HfN [Fm3̄m, cubic], freestanding [110]-oriented nanowire, 1.05 nm in diameter,, 24-atom Hf₁₂N₁₂ repeat unit, axial transport at 300 K by RPBE on rescaled r²SCAN geometries (remark: not checked against measurements) -> ballistic Landauer conductance at μ − E_F = -0.2 eV 4.88 G₀, ballistic Landauer conductance at μ − E_F = -0.1 eV 4.91 G₀, ballistic Landauer conductance at μ − E_F = +0.1 eV 4.72 G₀, ballistic Landauer conductance at μ − E_F = +0.2 eV 4.75 G₀
Al₃Ir [P6₃/mmc, hexagonal], freestanding [0001]-oriented nanowire, 0.82 nm in diameter,, 27-atom Al₂₀Ir₇ repeat unit, axial transport at 300 K by PBEsol on rescaled r²SCAN geometries (remark: not checked against measurements; partly reconstructed from the ideal cut) -> ballistic Landauer conductance at μ − E_F = -0.2 eV 1.45 G₀, ballistic Landauer conductance at μ − E_F = -0.1 eV 2.51 G₀, ballistic Landauer conductance at μ − E_F = +0.1 eV 2.77 G₀, ballistic Landauer conductance at μ − E_F = +0.2 eV 3.04 G₀
Al₃Zr [I4/mmm, tetragonal], freestanding [100]-oriented nanowire, 1.15 nm in diameter,, Strukturbericht D0₂₃, 24 atoms per translational repeat, stoichiometry Al₁₈Zr₆, at 300 K, longitudinal current by DFT-r2SCAN (remark: not checked against measurements; magnetic here, unlike the bulk, perhaps spuriously; functionals differ widely on its moments; another spin state competes) -> ballistic Landauer conductance at μ − E_F = -0.2 eV 3.70 G₀, ballistic Landauer conductance at μ − E_F = -0.1 eV 2.96 G₀, ballistic Landauer conductance at μ − E_F = +0.1 eV 4.07 G₀, ballistic Landauer conductance at μ − E_F = +0.2 eV 4.76 G₀
AuAl₂ [Fm3̄m, cubic], freestanding [100]-oriented nanowire, 0.59 nm in diameter,, 9-atom Al₆Au₃ repeat unit, axial transport at 300 K by RPBE on rescaled r²SCAN geometries (remark: not checked against measurements; partly reconstructed from the ideal cut; run without spin, though it may be magnetic) -> ballistic conductance G_b 2.88 G₀, ballistic Landauer conductance per cross-sectional area G/A 0.800 ×10¹⁵ S/m², conductance per unit cross section relative to bulk in the ballistic limit 1.10, fraction of bulk conductivity at the same constant scattering time 0.525